First-principles data

Q: What does DFT (r2SCAN) give for F₂HLi₆N₆Tc₃ (P6₃/mcm) (species: H2O)?
A: The energy release (−ΔE) on reactive uptake of H₂O is 1.97 eV per molecule and the first-step H₂O uptake by mass is 3.5 %.